Computed values

Compound	System	Theory	Remark	Result
dissociation of adsorbed RuH(PF$_3$)$_3$ into adsorbed Ru(PF$_3$)$_3$ and H on the Al/Ru-terminated RuAl(110) surface	-	rev-vdW-DF2	this method missed its lab check; the saddle has no imaginary mode on a rigid slab	forward activation barrier from the adsorbed reactant 0.01 eV
O-transfer step from adsorbed COOH to the Rh(100) surface, COOH* → COH* + O*	-	rev-vdW-DF2	this method missed its lab check	forward activation barrier from the adsorbed reactant 1.04 eV
reaction IrO(MeCp)* → Ir(MeCp)* + O* on Ir(100)	-	r2SCAN+rVV10//rev-vdW-DF2	the same calculation in rev-vdW-DF2 missed its lab check; an adsorbate's ring lies on the surface, and has nearly left its metal	forward activation barrier from the adsorbed reactant 0.56 eV
reaction Ru(MeCp)2* → Ru(MeCp)* + (MeCp)* on Ru(0001) precovered with 1.3 (MeCp) per nm²	slab area 1.59 × 10⁻¹⁴ cm² per cell	RPBE//rev-vdW-DF2	DFT didn't follow the whole path; the reactant is unbound in this method, so this means little	forward activation barrier from the adsorbed reactant 1.62 eV
HCOOH* → CHOH* + O* on Mo(321) already carrying 3.6 × 10¹⁴ N(CH$_3$)$_2$/cm²	slab area 1.11 × 10⁻¹⁴ cm² per cell	optB88-vdW//rev-vdW-DF2	the same calculation in rev-vdW-DF2 missed its lab check on clean surfaces' barriers	forward activation barrier from the adsorbed reactant 0.47 eV; ΔΔE_TS (covered − clean, each vs. gas phase) 0.31 eV